Calculated properties

Q: What does r2SCAN+U shifted to the HSE06 gap give for trigonal Ba4CaMn2O9 [P321, No. 150]?
A: The no(589 nm) is 2.12 and the refractive index along the c axis at 589 nm is 2.21.

Task: estimate the r²SCAN result for MgInGaS4 [I-4].
Answer: average volume of magnesium atoms by Bader partitioning 6.4 Å³, average volume of indium atoms by Bader partitioning 18.9 Å³, average volume of gallium atoms by Bader partitioning 12.6 Å³ and average volume of sulfur atoms by Bader partitioning 31.8 Å³

Task: estimate the r²SCAN result for cubic ScCo2Sb [Fm-3m, No. 225].
Answer: calculated band-gap energy 0.00 eV

Task: estimate the r²SCAN result for tetragonal La2MgAg [P4/mmm, No. 123].
Answer: ε″ (interband, 3 eV) 8.2 and ε″ (interband, 5 eV) 4.5